Computed values

Crystal  System  Method  Si-Si distance at the transition state (a bond that the reaction forms, shorter of two) [Å]  Si-Si distance at the transition state (a bond that the reaction forms, longer of two) [Å]  Transition-state interatomic distance of the Si–Si bond broken in the reaction [Å]  Lower bound on the imaginary vibrational wavenumber of the transition state [cm⁻¹]
bare Si(111)-(2×2) surface with adatoms  reaction Si(SiH3)4(g) → Si(SiH3)3* + SiH3* (dissociative adsorption; Si(SiH3)3 goes to the Si adatom and SiH3 to the Si rest atom) at an adatom and the nearest rest atom (bare Si and bare Si), A = 1.54 nm² per surface cell  r²SCAN+rVV10  2.67  3.06  2.45  69